Calculated properties

The initial uptake of (1-ethyl-1,4-cyclohexadiene)(ethylbenzene)ruthenium after the inhibitor butanal (100 Pa; a full layer wherever it stays) on bare (100)-oriented TiN relative to amorphous Si3N4 with surface group densities of 4.3 nm⁻² for NH2 and 4.3 nm⁻² for NH (partial pressure of the precursor: 10 Pa) was studied in transition-state theory on r²SCAN+rVV10 (no better than guessing on published processes) (remark: this method missed its lab check on sticking probabilities; first steps on ideal surfaces, not a film's selectivity; one patch of a glass that a learned potential made; the limits are for a further step that takes 1 s or no time; the slab has a lower form; this approach missed its lab check on selectivity; uptake on Si3N4 is rough; uptake on TiN(100) may be too low), where its lower-bound estimate of the decadic logarithm of the uptake-rate ratio of TiN(100) to Si3N4 at 150 °C equals -43.4 and its upper limit of lg(R_TiN(100)/R_Si3N4) at T = 150 °C equals -41.2.